Simulation summary

Q: What does PBEsol give for C11b MoSi₂ with Al substituted on Si sites at the (114)[11̄0] symmetric tilt grain boundary (one segregated atom for every 0.81 nm² of boundary) (remark: not checked against measurements)?
A: The solute binding energy at the most stable site relative to a substitutional site in bulk MoSi₂, negative if bound is -0.11 eV.

Task: estimate the PBEsol result for As_Si substitutional defect at the coincidence-site interface of tetragonal-phase MoSi₂(110) and N-terminated TiN(111) (interfacial solute density of one atom per 0.71 nm², 4:9 surface cells in coincidence at 0.1°, TiN side strained by 0.9% and 0.6%) (remark: not checked against measurements; an idealized interface, with no sites tried inside the TiN).
Answer: solute binding energy at the most stable site relative to a substitutional site in bulk MoSi₂, negative if bound -0.84 eV

Q: What does PBEsol give for Al replacing Mo at the coincidence interface between tetragonal MoSi₂ (110) and β-phase Si₃N₄ (0001) (interfacial solute density of one atom per 0.53 nm², 3:1 surface cells in coincidence at 29.9°, Si₃N₄ side strained by 3.1% and 2.8%) (remark: not checked against measurements; an idealized interface, with no sites tried inside the Si3N4)?
A: The solute binding energy at the most stable site relative to a substitutional site in bulk MoSi₂, negative if bound is -2.89 eV.

Q: What does r²SCAN give for Sb replacing Si at the metastable coincidence-site interface between tetragonal MoSi₂(110) and α-quartz SiO₂(0001) with O termination (on the highest-compression Si site, 1 solute per 1.59 nm², 9:7 surface-cell ratio, 19° in-plane rotation, SiO₂ under 4.4% and 4% strain) (remark: not checked against measurements; an idealized interface, with no sites tried inside the SiO2; the partner has distorted; the clean interface may be only metastable; the host has moments that may be an artifact)?
A: The E_seg relative to a substitutional site in bulk MoSi₂ (negative if bound) is -0.02 eV.

Task: estimate the PBEsol result for Co in place of Mo at the coincidence heterointerface of tetragonal MoSi₂(110) and Si-terminated zinc-blende (3C) SiC(111) (interfacial solute density of one atom per 0.71 nm², 4:9 surface cells in coincidence at 0.1°, SiC side strained by -2% and -2.3%) (remark: not checked against measurements; an idealized interface, with no sites tried inside the SiC).
Answer: solute binding energy at the most stable site relative to a substitutional site in bulk MoSi₂, negative if bound -2.04 eV